Calculated properties

Compound  Symmetry  Case  Functional  Remark  Substitutional energy [eV]
PtCuAsS<sub>2</sub>  Cmc2<sub>1</sub>  Sb dopant on a Pt site, 1 in 6  revPBE  doubtful: it includes the strain energy of another functional's geometry  1.66
NbSnS<sub>4</sub>  P-3m1  Br dopant on a S site (next to 3 Nb), 1 in 16  LAK  doubtful: it includes the strain energy of another functional's geometry  -0.90
MgSc2S4  I41/amd  Y substituting for Sc, 1 in 8  DFT (PBEsol)  -  -0.29
Li<sub>4</sub>Zn<sub>4</sub>As<sub>3</sub>P  P-43m  C dopant on a P site, 1 in 4  DFT (PBE)  -  3.39
Hg2SSe  P3m1  Sb substituting for Hg (next to 1 S and 3 Se), 1 in 16  AM05  doubtful: it includes the strain energy of another functional's geometry  1.35
HfZrTi<sub>2</sub>Se<sub>8</sub>  P2/m  As dopant on a Se site (site 3 of 4), 1 in 16  DFT-LDA  doubtful: it includes the strain energy of another functional's geometry  1.72
HfPdSi  Pnma  Ge dopant on a Si site, 1 in 8  MACE-MPA-0 (machine-learned potential)  -  0.39
HfZrTiN3  P3m1  O substituting for N (next to 3 Hf and 3 Zr), 1 in 12  SCAN  doubtful: it includes the strain energy of another functional's geometry  -1.24
PbSiGe<sub>2</sub>  P-4m2  Ga dopant on a Si site, 1 in 8  DFT (r2SCAN)  doubtful: it includes the strain energy of another functional's geometry  -0.39
SiSn  R-3m  Ga substituting for Si, 1 in 14  DFT-LDA  doubtful: it includes the strain energy of another functional's geometry  0.14
4H-silicon carbide  -  B dopant on a C site (site 2 of 2), under -1% of biaxial strain in the (0001) plane, 1 in 16  DFT (PBE)  -  2.13
ZrSiC<sub>2</sub>  P3m1  Hf dopant on a Zr site (site 1 of 2), 1 in 8  BLYP  doubtful: it includes the strain energy of another functional's geometry  -0.19